Calculated properties

Task: estimate the SCAN+rVV10 result for a neutral In interstitial in Hf4InC2As [P-6m2] (32-atom cell).
Answer: DOS near E_F (about ±0.4 eV) 0.241 states/eV per atom

Q: What does HSE03 give for PdAu5In2 [Pbam]?
A: The DOS near E_F (about ±0.4 eV) is 0.295 states/eV per atom.

Task: estimate the rev-vdW-DF2 result for the point defect Si_As (next to 3 Mo and 1 Nb) in monoclinic MoNbAs3 [C2/m] (1 in every 18 substituted).
Answer: DOS near E_F (about ±0.4 eV) 0.472 states/eV per atom

Q: What does r2SCAN+rVV10 give for the point defect Zn_Al in orthorhombic Pt2Al [Pnma] (1 in every 8 substituted)?
A: The DOS near E_F (about ±0.4 eV) is 0.352 states/eV per atom.

Task: estimate the HSE03 result for the point defect Sn_Ga in tetragonal Hf4FeGa [P4/mcc] (1 in every 4 substituted).
Answer: DOS near E_F (about ±0.4 eV) 0.716 states/eV per atom

Q: What does BEEF-vdW give for tetragonal ordered Hf0.5Zr0.5Ga3 [P4/mmm]?
A: The DOS near E_F (about ±0.4 eV) is 0.403 states/eV per atom.

Q: What does GGA-PBEsol give for the point defect Vac_Ir^0 in tetragonal Ru6IrAg [P4/mmm] (32-atom supercell)?
A: The DOS near E_F (about ±0.4 eV) is 1.313 states/eV per atom.

Task: estimate the r2SCAN+rVV10 result for monoclinic Pt3S2Se2Te2 [C2/m].
Answer: DOS near E_F (about ±0.4 eV) 0.228 states/eV per atom

Task: estimate the r²SCAN result for the point defect Vac_Co^0 in hexagonal ScCo2C [P6_222] (36-atom supercell).
Answer: DOS near E_F (about ±0.4 eV) 0.731 states/eV per atom

Task: estimate the GGA-PBEsol result for the point defect He_i^0 in orthorhombic Pt3Pd13 [Amm2] (32-atom supercell).
Answer: DOS near E_F (about ±0.4 eV) 1.576 states/eV per atom

Task: estimate the TM result for As substituting for Nb in Nb [Im-3m] (6.25% As).
Answer: DOS near E_F (about ±0.4 eV) 1.167 states/eV per atom

Q: What does GGA-PBEsol give for the point defect C_N (next to 3 Hf and 3 Zr) in rhombohedral Hf2ZrN2 [R3m] (1 in every 14 substituted)?
A: The DOS near E_F (about ±0.4 eV) is 0.478 states/eV per atom.